Computed values

r²SCAN+D4 gives BiSbTe3 [P21/m] (-0.5% biaxial strain in the (001) plane) a calculated band gap of 0.41 eV.

r2SCAN meta-GGA gives tetragonal ScTaO4 (scandium tantalate) [#115] an energy of formation of -3.36 eV/atom.